Computed values

The band of the rock of CH3 bonded to Si (mixed with the wag of SiH2 bonded to C and Si; Si-C stretch of CH3 bonded to Si; the lower in wavenumber of 2 such; one mode per cell) at the reacting site after the step SiH3CH3(g) → SiH2CH3* + H* (at two bonded surface atoms (bare Si and bare Si)) on otherwise H-covered Si(110) (1.3 nm² cell) was studied in rev-vdW-DF2 (remark: not checked against measurements; the product may have lower forms), where its infrared intensity per cell for polarization perpendicular to the surface equals 4.1 km/mol.

Within r2SCAN+rVV10, the band of the antisymmetric Si-O stretch of O bonded to two Si (one mode per cell) at the reacting site after the step O-H* + SiCl4 → O-SiCl3* + HCl on amorphous SiO2 with 4.1 OH/nm² (in-plane cell area of 1.5 nm²) (remark: not checked against measurements; one small patch, and a learned potential made the glass; the product may have lower forms) is found to have an infrared intensity per cell for polarization perpendicular to the surface of 210 km/mol.